First-principles data

NbPtGa (space group F-43m) / GW (G₀W₀@r²SCAN) / computed smallest direct gap 1.044 eV
GaAlS2Se (space group Cm), +1.2% uniaxial strain along [010] / DFT-LDA / energy relative to the unstrained cell 0.811 meV/atom / uniaxial stress, positive in tension 1.109 GPa